## elementary step CH₃NCH* + O* → CH₃NC* + OH* on Mo(321)
optB88-vdW//rev-vdW-DF2 results
remark: not checked against measurements
surface reaction energy ΔE, each adsorbate in its own cell: 0.34 eV

## decomposition of surface-bound NH₃ to surface-bound NH₂ and H on Ru(0001) with 9.8 coadsorbed NH per nm², periodic surface cell of 1.02 square nanometres
RPBE//rev-vdW-DF2 results
remark: not checked against measurements; the layer rearranges into a higher form than its reference, and a lower one may exist
surface reaction energy ΔE, each adsorbate in its own cell: 0.55 eV

## the reaction SiBr3I* → SiBr2I* + Br* on Si-terminated TaSi2(10-12)
RPBE//rev-vdW-DF2 results
remark: not checked against measurements
surface reaction energy ΔE, each adsorbate in its own cell: -1.04 eV

## reaction Rh(acac)(CO)* → Rh(acac)* + CO* on Rh(211), acac: acetylacetonate
rev-vdW-DF2 results
remark: this method puts whole depositions too far uphill
surface reaction energy ΔE, each adsorbate in its own cell: -0.21 eV

## clean W(110), reaction HfCp(NMe2)3 → C11H22HfN3* + H* (by C-H scission; HfCp(NMe2)3 = (cyclopentadienyl)tris(dimethylamido)hafnium) at a full inhibitor layer of isopropanol (bound by iPrOH → C3H7O* + ½ H2; 4.0 per nm²), less one molecule per cell,, 1.48 nm² periodic slab model
rev-vdW-DF2//r²SCAN+rVV10 results
remark: not checked against measurements; a structure isn't fully relaxed
energy of the adsorbed products relative to the separated reactants: -0.02 eV

## amorphous SiO2 with 4.1 OH per nm², reaction [C2H3O2]* + AlMe3 → Me* + [C2H3O2]AlMe2 (AlMe3 = trimethylaluminium) at a full inhibitor layer of acetic acid (bound by AcOH + OH* → C2H3O2* + H2O; 3.4 per nm²), 1.45 nm² cell
optB88-vdW//r²SCAN+rVV10 results
remark: not checked against measurements; one patch of a glass that a learned potential made; the slab has a lower form
energy of the adsorbed products relative to the separated reactants: -2.04 eV
reaction energy to the fully separated products, referenced to the separated reactants: -1.10 eV

## elementary step cyclo[CH₂CH₂CH₂CH₂CH₂CH₂CH₂CH₂]* → cyclo[CH₂CH₂CH₂CH₂CH₂CH₂CH₂CH]* + H* on the Ir(211) surface
RPBE//rev-vdW-DF2 results
remark: not checked against measurements
surface reaction energy ΔE, each adsorbate in its own cell: -0.43 eV

## β-Si3N4(0001) with 6.0 OH and 6.0 NH per nm², reaction Ru(acac)2(CO)2 → Ru(acac)2(CO)* + CO (Ru(acac)2(CO)2 = bis(acetylacetonato)dicarbonylruthenium), 1.50 nm² cell
optB88-vdW//r²SCAN+rVV10 results
remark: not checked against measurements; the slab has a lower form
energy of the adsorbed products relative to the separated reactants: 0.05 eV
reaction energy to the fully separated products, referenced to the separated reactants: 0.31 eV
desorption energy of the gaseous by-product: 0.26 eV

## Si(001)-(2×1):H surface, apart from the reacting sites, reaction C2H5* → H* + C2H4(g) (β-hydride elimination; the group's β H atom goes to the Si atom that bore the alkyl) at the two atoms of one dimer (Si-C2H5 and Si-H), 2.36 nm² simulation cell
ωB97M-V//r²SCAN+rVV10 results
remark: not checked against measurements
reaction energy with products at infinite separation: 1.64 eV
reaction energy, final state = products on the surface before desorption: 1.47 eV
desorption energy of the gaseous product: 0.17 eV

## step Al(N(CH₃)₂)F₂* → AlF₂* + N(CH₃)₂* on the Al/Ni-terminated NiAl(110) surface
optB88-vdW//rev-vdW-DF2 results
remark: this method puts whole depositions too far uphill
surface reaction energy ΔE, each adsorbate in its own cell: 0.87 eV